Computed values

## amorphous In-Ga oxide (In:Ga = 1:1), O atom (bonded to 3 Ga; 2.73 Å from the defect) at interstitial H (charge +1; as a hydroxyl; nearest metals Ga at 2.5 Å, In at 2.6 Å, In at 2.9 Å, Ga at 3.1 Å and Ga at 3.2 Å)
HSE06 on r²SCAN geometries results
remark: such values missed their lab check; a learned potential made the glass
¹⁷O NMR quadrupolar coupling parameter C_Q: 3.95 MHz

## amorphous In-Zn-O with In:Zn = 1:1, O atom (bonded to 4 In; 2.95 Å from the defect) at interstitial H (charge -1; as H on metal; nearest metals In at 1.9 Å, Zn at 2.0 Å, In at 2.2 Å, In at 3.0 Å and In at 3.4 Å)
LAK on r²SCAN geometries results
remark: such values missed their lab check; a learned potential made the glass; usually not the lowest form at this charge; includes a lasting rearrangement of the glass
¹⁷O NMR quadrupolar coupling parameter C_Q: 1.78 MHz

## amorphous In-Zn-O with In:Zn = 1:2, O atom (bonded to 1 In and 3 Zn; 3.14 Å from the defect) at an O vacancy (charge 0; the missing O was bonded to 3 Zn; nearest metals Zn at 1.5 Å, Zn at 1.7 Å, Zn at 1.7 Å, Zn at 2.9 Å and Zn at 3.2 Å)
LAK on r²SCAN geometries results
remark: such values missed their lab check; a learned potential made the glass
¹⁷O NMR quadrupolar coupling parameter C_Q: 0.97 MHz

## amorphous In-Ga-Zn-O (In:Ga:Zn = 1:4:1), O atom (bonded to 1 In, 1 Ga and 1 Zn; 3.18 Å from the defect) at an O vacancy (charge 0; the missing O was bonded to 1 Ga and 2 Zn; nearest metals Zn at 1.5 Å, Ga at 1.7 Å, Zn at 1.9 Å, Ga at 3.2 Å and In at 3.6 Å)
HSE06 on r²SCAN geometries results
remark: such values missed their lab check; a learned potential made the glass; includes a lasting rearrangement of the glass
¹⁷O NMR quadrupolar coupling parameter C_Q: 3.92 MHz

## amorphous In-Zn-O with In:Zn = 2:1, O atom (bonded to 3 In; 2.98 Å from the defect) at interstitial H (charge +1; as a hydroxyl; nearest metals In at 2.6 Å, Zn at 2.6 Å, In at 2.7 Å, In at 2.7 Å and In at 3.0 Å)
LAK on r²SCAN geometries results
remark: such values missed their lab check; a learned potential made the glass; includes a lasting rearrangement of the glass
¹⁷O NMR quadrupolar coupling parameter C_Q: 3.51 MHz

## amorphous Ga-Zn-O with Ga:Zn = 2:1, O atom (bonded to 2 Ga and 1 Zn at 1.80 to 2.10 Å) (the higher in coupling of 2 such), quenched sample no. 7, free of defects
r²SCAN with semicore states results
remark: such values missed their lab check; a learned potential made the glass
¹⁷O NMR quadrupolar coupling parameter C_Q: 5.06 MHz

## amorphous In-Zn-O with In:Zn = 5:1, O atom (bonded to 4 In; 2.74 Å from the defect) at an O vacancy holding one H (charge +1; as H on metal; the missing O was bonded to 3 In and 1 Zn; nearest metals In at 2.1 Å, In at 2.2 Å, In at 2.6 Å, Zn at 3.3 Å and In at 3.4 Å)
r²SCAN results
remark: such values missed their lab check; a learned potential made the glass
¹⁷O NMR quadrupolar coupling parameter C_Q: -1.91 MHz
η_Q: 0.65

## amorphous In-Zn-O with In:Zn = 1:5, O atom (bonded to 4 Zn; 2.27 Å from the defect) at an O vacancy (charge +2; the missing O was bonded to 4 Zn; nearest metals Zn at 2.2 Å, Zn at 2.2 Å, Zn at 2.3 Å, Zn at 2.6 Å and In at 2.9 Å)
HSE06 on r²SCAN geometries results
remark: such values missed their lab check; a learned potential made the glass; the sign means little, as η is near 1
¹⁷O NMR quadrupolar coupling parameter C_Q: -1.50 MHz

## amorphous In-Ga-Zn-O (In:Ga:Zn = 4:1:1), O atom (bonded to 2 In and 1 Ga; 2.88 Å from the defect) at an O vacancy holding one H (charge +1; as H on metal; the missing O was bonded to 3 In and 1 Zn; nearest metals In at 2.2 Å, In at 2.3 Å, Zn at 2.5 Å, In at 2.6 Å and Ga at 3.3 Å)
LAK on r²SCAN geometries results
remark: such values missed their lab check; a learned potential made the glass
¹⁷O NMR quadrupolar coupling parameter C_Q: 3.07 MHz

## amorphous In-Ga-O with In:Ga = 2:1, O atom (bonded to 1 In and 2 Ga at 1.88 to 2.14 Å), quenched sample no. 7, free of defects
r²SCAN with semicore states results
remark: such values missed their lab check; a learned potential made the glass
¹⁷O NMR quadrupolar coupling parameter C_Q: 5.68 MHz

## amorphous Ga-Zn-O with Ga:Zn = 1:1, O atom (bonded to 1 Ga and 3 Zn; to 1 Ga and 2 Zn without the defect; 2.71 Å from the defect) at interstitial H (charge +1; as a hydroxyl; nearest metals Ga at 2.3 Å, Zn at 2.4 Å, Zn at 2.5 Å, Ga at 2.7 Å and Ga at 2.8 Å)
HSE06 on r²SCAN geometries results
remark: such values missed their lab check; a learned potential made the glass
¹⁷O NMR quadrupolar coupling parameter C_Q: -3.90 MHz

## a-InGaZnO₄ (cooling rate 3 K/ps), O atom (bonded to 1 In, 1 Ga and 1 Zn at 1.83 to 2.15 Å) (the higher in coupling of 2 such), quenched sample no. 6, free of defects
LAK on r²SCAN geometries results
remark: such values missed their lab check; a learned potential made the glass
¹⁷O NMR quadrupolar coupling parameter C_Q: 5.01 MHz

## amorphous In-Ga-Zn oxide (In:Ga:Zn = 2:1:3), O atom (bonded to 2 In and 2 Zn; to 2 In and 1 Zn without the defect; 2.73 Å from the defect) at interstitial H (charge -1; as a hydroxyl; nearest metals Zn at 2.6 Å, Zn at 2.6 Å, In at 2.6 Å, In at 2.8 Å and In at 2.8 Å)
r²SCAN results
remark: such values missed their lab check; a learned potential made the glass; it may ionize in a larger cell; metals trap two of the electrons, and in HSE06 such forms are almost never as stable as charge +1; includes a lasting rearrangement of the glass
¹⁷O NMR quadrupolar coupling parameter C_Q: -2.80 MHz
η_Q: 0.37

## amorphous In-Ga-Zn-O (In:Ga:Zn = 3:1:1), O atom (bonded to 3 In and 1 Ga; 2.64 Å from the defect) at interstitial H (charge +1; as a hydroxyl; nearest metals In at 2.3 Å, In at 2.6 Å, In at 2.7 Å, In at 2.9 Å and In at 3.3 Å)
LAK on r²SCAN geometries results
remark: such values missed their lab check; a learned potential made the glass; includes a lasting rearrangement of the glass; the sign means little, as η is near 1
¹⁷O NMR quadrupolar coupling parameter C_Q: -1.89 MHz

## amorphous In-Ga-O with In:Ga = 1:5, O atom (bonded to 3 Ga; 2.67 Å from the defect) at an O vacancy (charge +2; the missing O was bonded to 3 Ga; nearest metals Ga at 2.2 Å, Ga at 2.3 Å, Ga at 2.3 Å, Ga at 3.4 Å and In at 3.4 Å)
r²SCAN results
remark: such values missed their lab check; a learned potential made the glass
¹⁷O NMR quadrupolar coupling parameter C_Q: 5.96 MHz
η_Q: 0.58

## amorphous In-Ga-Zn-O (In:Ga:Zn = 2:3:1), O atom (bonded to 2 Ga and 2 Zn; 3.46 Å from the defect) at an O vacancy with one H 3.9 Å away (charge -1; as H on metal; the missing O was bonded to 1 In, 2 Ga and 1 Zn; the metals nearest to the vacant site are Zn at 1.5 Å, Ga at 1.8 Å, Ga at 2.1 Å, Zn at 2.6 Å and In at 3.6 Å)
HSE06 on r²SCAN geometries results
remark: such values missed their lab check; a learned potential made the glass; metals trap two of the electrons, and in HSE06 such forms are almost never as stable as charge +1
¹⁷O NMR quadrupolar coupling parameter C_Q: -3.34 MHz

## amorphous Ga-Zn-O with Ga:Zn = 5:1, O atom (bonded to 2 Ga and 1 Zn at 1.84 to 1.97 Å), quenched sample no. 3, free of defects
LAK on r²SCAN geometries results
remark: such values missed their lab check; a learned potential made the glass
¹⁷O NMR quadrupolar coupling parameter C_Q: 5.28 MHz

## amorphous In-Ga-Zn oxide (In:Ga:Zn = 1:3:6), O atom (bonded to 2 Ga and 2 Zn; 3.23 Å from the defect) at an O vacancy holding one H (charge +1; as H on metal; the missing O was bonded to 4 Zn; nearest metals Zn at 1.8 Å, Zn at 2.1 Å, Zn at 2.7 Å, Zn at 2.8 Å and Ga at 3.5 Å)
LAK on r²SCAN geometries results
remark: such values missed their lab check; a learned potential made the glass
¹⁷O NMR quadrupolar coupling parameter C_Q: 3.18 MHz

## amorphous In-Ga-O with In:Ga = 1:2, O atom (bonded to 1 In and 2 Ga; 2.96 Å from the defect) at an O vacancy holding one H (charge +1; as H on metal; the missing O was bonded to 1 In and 3 Ga; nearest metals Ga at 1.9 Å, Ga at 1.9 Å, Ga at 2.2 Å, In at 2.3 Å and Ga at 3.4 Å)
LAK on r²SCAN geometries results
remark: such values missed their lab check; a learned potential made the glass; the sign means little, as η is near 1
¹⁷O NMR quadrupolar coupling parameter C_Q: 4.32 MHz

## amorphous In-Ga-Zn-O (In:Ga:Zn = 1:1:4), O atom (bonded to 1 In and 3 Zn; 3.85 Å from the defect) at an O vacancy (charge 0; the missing O was bonded to 4 Zn; nearest metals Zn at 1.6 Å, Zn at 1.9 Å, Zn at 1.9 Å, Zn at 3.0 Å and In at 3.6 Å)
HSE06 on r²SCAN geometries results
remark: such values missed their lab check; a learned potential made the glass
¹⁷O NMR quadrupolar coupling parameter C_Q: -2.60 MHz

## amorphous In-Ga-Zn oxide (In:Ga:Zn = 10:1:1), O atom (bonded to 3 In and 1 Zn; 3.84 Å from the defect) at an O vacancy (charge +2; the missing O was bonded to 2 In and 1 Zn; nearest metals Zn at 2.2 Å, In at 2.3 Å, In at 2.9 Å, Ga at 3.0 Å and In at 3.6 Å)
LAK on r²SCAN geometries results
remark: such values missed their lab check; a learned potential made the glass
¹⁷O NMR quadrupolar coupling parameter C_Q: 3.10 MHz

## amorphous In-Ga-Zn-O (In:Ga:Zn = 3:2:1), O atom (bonded to 1 In and 2 Ga; 2.58 Å from the defect) at interstitial H (charge -1; as H on metal; nearest metals Ga at 1.7 Å, Zn at 1.7 Å, Ga at 2.4 Å, In at 2.9 Å and In at 2.9 Å)
LAK on r²SCAN geometries results
remark: such values missed their lab check; a learned potential made the glass; usually not the lowest form at this charge
¹⁷O NMR quadrupolar coupling parameter C_Q: 4.47 MHz

## amorphous In-Zn-O with In:Zn = 1:3, O atom (bonded to 4 Zn; 3.72 Å from the defect) at an O vacancy with one H 2.2 Å away (charge -1; as H on metal; the missing O was bonded to 1 In and 3 Zn; the metals nearest to the vacant site are Zn at 1.6 Å, In at 1.9 Å, Zn at 2.1 Å, Zn at 2.2 Å and Zn at 3.2 Å)
r²SCAN results
remark: such values missed their lab check; a learned potential made the glass; the structure isn't a minimum in HSE06; it may ionize in a larger cell; metals trap two of the electrons, and in HSE06 such forms are almost never as stable as charge +1
¹⁷O NMR quadrupolar coupling parameter C_Q: 1.34 MHz
η_Q: 0.82

## amorphous In-Ga-Zn-O (In:Ga:Zn = 1:1:2), O atom (bonded to 1 In and 2 Ga at 1.85 to 2.24 Å), quenched sample no. 7, free of defects
r²SCAN with semicore states results
remark: such values missed their lab check; a learned potential made the glass
¹⁷O NMR quadrupolar coupling parameter C_Q: 4.36 MHz

## amorphous In-Ga-Zn-O (In:Ga:Zn = 1:2:1), O atom (bonded to 3 In and 1 Zn; 3.13 Å from the defect) at an O vacancy with one H 3.3 Å away (charge -1; as H on metal; the missing O was bonded to 2 Ga and 1 Zn; the metals nearest to the vacant site are In at 1.5 Å, Ga at 1.8 Å, Zn at 2.1 Å, In at 3.2 Å and Ga at 3.3 Å)
r²SCAN results
remark: such values missed their lab check; a learned potential made the glass; metals trap two of the electrons, and in HSE06 such forms are almost never as stable as charge +1
¹⁷O NMR quadrupolar coupling parameter C_Q: 3.90 MHz
η_Q: 0.63

## amorphous In-Ga-Zn-O (In:Ga:Zn = 5:1:6), O atom (bonded to 2 In and 2 Ga; 3.59 Å from the defect) at interstitial H (charge -1; as a hydroxyl; nearest metals In at 2.7 Å, Zn at 2.7 Å, Ga at 2.8 Å, Zn at 2.8 Å and Zn at 3.3 Å)
HSE06 on r²SCAN geometries results
remark: such values missed their lab check; a learned potential made the glass; it may ionize in a larger cell; metals trap two of the electrons, and in HSE06 such forms are almost never as stable as charge +1
¹⁷O NMR quadrupolar coupling parameter C_Q: 3.23 MHz

## amorphous In-Ga-O with In:Ga = 3:1, O atom (of a hydroxyl; neighbours Ga at 1.85 Å (which has 4 O), In at 2.27 Å (6 O), In at 2.40 Å (6 O); H at 0.977 Å; 0.98 Å from the defect) at interstitial H (charge -1; as a hydroxyl; nearest metals Ga at 2.3 Å, In at 2.6 Å, In at 2.8 Å, Ga at 3.0 Å and In at 3.3 Å)
HSE06 on r²SCAN geometries results
remark: such values missed their lab check; a learned potential made the glass; the structure isn't a minimum in HSE06; it may ionize in a larger cell; metals trap two of the electrons, and in HSE06 such forms are almost never as stable as charge +1; includes a lasting rearrangement of the glass
¹⁷O NMR quadrupolar coupling parameter C_Q: -5.19 MHz
η_Q: 0.76

## amorphous Ga-Zn-O with Ga:Zn = 1:5, O atom (bonded to 1 Ga and 2 Zn; 2.93 Å from the defect) at interstitial H (charge -1; as a hydroxyl; nearest metals Zn at 2.4 Å, Zn at 2.5 Å, Zn at 2.5 Å, Zn at 2.8 Å and Zn at 3.1 Å)
HSE06 on r²SCAN geometries results
remark: such values missed their lab check; a learned potential made the glass; it may ionize in a larger cell; metals trap two of the electrons, and in HSE06 such forms are almost never as stable as charge +1; the sign means little, as η is near 1
¹⁷O NMR quadrupolar coupling parameter C_Q: 4.07 MHz

## amorphous-phase Ga₂O₃, O atom (bonded to 3 Ga; 3.85 Å from the defect) at an O vacancy holding two H (charge +2; as one H on metal and a hydroxyl; the missing O was bonded to 3 Ga; nearest metals Ga at 1.9 Å, Ga at 2.3 Å, Ga at 2.5 Å, Ga at 2.7 Å and Ga at 2.9 Å)
r²SCAN results
remark: such values missed their lab check; a learned potential made the glass
¹⁷O NMR quadrupolar coupling parameter C_Q: 3.68 MHz
η_Q: 0.27

## amorphous Ga-Zn-O with Ga:Zn = 1:2, O atom (bonded to 1 Ga and 2 Zn; 3.39 Å from the defect) at interstitial H (charge -1; as H on metal; nearest metals Zn at 1.7 Å, Zn at 1.8 Å, Zn at 1.9 Å, Zn at 2.6 Å and Zn at 3.3 Å)
LAK on r²SCAN geometries results
remark: such values missed their lab check; a learned potential made the glass; usually not the lowest form at this charge
¹⁷O NMR quadrupolar coupling parameter C_Q: 3.76 MHz